a rhombohedral Ge$_2$TeSe(11$\bar{2}$0) slab [R3m, rhombohedral] (4.0 Å thick film) was studied in GGA-PBEsol, where its average nearest-neighbor distance equals 2.640 angstrom, its slab thickness between the outermost nuclei equals 2.361 angstrom and its minimum interatomic distance equals 2.560 angstrom.

an orthorhombic FeCoB(110) slab [Fmmm, orthorhombic] (5.4 Å thick film) was studied in GGA-PBE, where its average nearest-neighbor distance equals 2.043 angstrom, its slab thickness between the outermost nuclei equals 4.702 angstrom and its minimum interatomic distance equals 1.964 angstrom.

Within GGA-PBEsol, an orthorhombic Si$_2$CGe(100) slab [Pmn2$_1$, orthorhombic] (10.1 Å thick film) is found to have an average nearest-neighbor distance of 1.996 angstrom, a slab thickness between the outermost nuclei of 9.680 angstrom and a minimum interatomic distance of 1.804 angstrom.

Within GGA-PBEsol, the (100) surface of ZrVNi4 [C2/m] (11.7 Å film) is found to have an average nearest-neighbor distance of 2.462 angstrom, a slab thickness between the outermost nuclei of 10.17 angstrom and a minimum interatomic distance of 2.406 angstrom.

Within GGA-PBE, a hexagonal Pt$_2$Si$_3$(0001) slab [P6$_3$/mmc, hexagonal] (18.1 Å thick film) is found to have an average nearest-neighbor distance of 2.459 angstrom, a slab thickness between the outermost nuclei of 16.16 angstrom and a minimum interatomic distance of 2.367 angstrom.

The (111) surface of L12 Pt3Fe [Pm-3m] (4.5 Å film) was studied in GGA-PBEsol (remark: not the ground state), where its average nearest-neighbor distance equals 2.609 angstrom, its slab thickness between the outermost nuclei equals 2.239 angstrom and its minimum interatomic distance equals 2.609 angstrom.

Within r²SCAN, the (0001) surface of ScInO3 [R-3] (9.6 Å film) is found to have an average nearest-neighbor distance of 2.065 angstrom, a slab thickness between the outermost nuclei of 7.413 angstrom and a minimum interatomic distance of 1.988 angstrom.

Within GGA-PBEsol, a (100)-oriented surface of white tin (Sn) (8.7 Å thick film) is found to have an average nearest-neighbor distance of 2.971 angstrom, a slab thickness between the outermost nuclei of 5.567 angstrom and a minimum interatomic distance of 2.958 angstrom.

a tetragonal MgHg$_2$(100) slab [I4/mmm, tetragonal] (3.9 Å thick film) was studied in GGA-PBE, where its average nearest-neighbor distance equals 2.953 angstrom, its slab thickness between the outermost nuclei equals 2.331 angstrom and its minimum interatomic distance equals 2.953 angstrom.

Within GGA-PBEsol, a tetragonal CeZnSbO(100) slab [P4/nmm, tetragonal] (6.1 Å thick film) is found to have an average nearest-neighbor distance of 2.425 angstrom, a slab thickness between the outermost nuclei of 4.788 angstrom and a minimum interatomic distance of 2.199 angstrom.

a rhombohedral Cd$_2$Zn$_3$S$_5$(11$\bar{2}$0) slab [R3m, rhombohedral] (7.9 Å thick film) was studied in GGA-PBE, where its average nearest-neighbor distance equals 2.362 angstrom, its slab thickness between the outermost nuclei equals 6.733 angstrom and its minimum interatomic distance equals 2.268 angstrom.

Within GGA-PBE, a rhombohedral InGaZnO$_4$(11$\bar{2}$0) slab [R3m, rhombohedral] (6.7 Å thick film) is found to have an average nearest-neighbor distance of 1.961 angstrom, a slab thickness between the outermost nuclei of 5.296 angstrom and a minimum interatomic distance of 1.867 angstrom.